Computed values

formula, space group, system, method, remark, result
CoFeBaP2, "I-4m2, #119", -, PBEsol, without LO-TO splitting, ω_max(Γ) 419 cm^-1
Zr2HfN, "C2, #5", -, PET-OMat-S (machine-learned potential), -, formation enthalpy -1.0 eV/atom
InGa4Sb2As3, R3m, -, PET-OMat-S (machine-learned potential), -, average volume per atom 27 Å3/atom
ordered K0.5Na0.5AgC2N2, "P2/m, #10", at a pressure of 6 GPa, AM05, -, calculated direct band gap 2.280 eV
AlCo3Ti2, "R-3m, #166", -, r2SCAN, -, lowest zone-centre optic mode frequency (negative when imaginary) 66.72 cm^-1
PdTiGe, "Pnma, #62", -, LDA, -, D(E) averaged from about 0.4 eV below to about 0.4 eV above EF 0.450 states/eV per atom
HfNa2SeO6, "R-3, #148", -, HSE06, without LO-TO splitting, ω_max(Γ) 895 cm^-1
V2TaS6, "R-3, #148", -, HSEsol, -, magnetic moment per atom 0.3 μB/atom
Ga6Co3RuFe2, "C2/m, #12", -, SevenNet-l3i5 (machine-learned potential), -, arithmetic mean of the Voigt and Reuss shear moduli 46.87 GPa; Hill-averaged Young's modulus 128.0 GPa; highest phonon frequency at q = 0 for the cell used in the calculation 275.3 cm^-1; polycrystalline Poisson's ratio ν (Hill average) 0.366; polycrystalline longitudinal sound velocity 5.000 km/s; vt (polycrystal) 2.300 km/s
ordered Ta0.75Nb0.25CoGe, "P-43m, #215", [110] axis strained uniaxially by -0.5%, HSE06, -, D_calc 10.76 g cm⁻³; mean nearest-neighbour (NN) spacing 2.437 angstrom; smallest first-neighbour distance of tantalum 2.438 angstrom; distance from tantalum to the furthest atom in its first coordination sphere 2.447 angstrom; mean lateral strain ε_lat 0.133 %
GaBNAs, P-6m2, -, r²SCAN+rVV10, -, average volume per atom 16 Å3/atom
ordered Sc0.6Ga0.2Al0.2N, "R3m, #160", -, r2SCAN, doubtful, average electron effective mass 1.74 m₀
AuCrO2, R-3m, -, PBEsol, not the ground state, lowest zone-centre optic mode frequency (negative when imaginary) 112.7 cm^-1
Ni3W, "Pm-3m, #221", -, rev-vdW-DF2, -, formation enthalpy 0.1 eV/atom
Zr2P2O, "C2/m, #12", -3% equibiaxial strain in (100), PBEsol, -, lowest zone-centre optic mode frequency (negative when imaginary) 110.7 cm^-1
Ti3N2O3, "Cmcm, #63", -, HSE06, -, calculated Eg 2.8 eV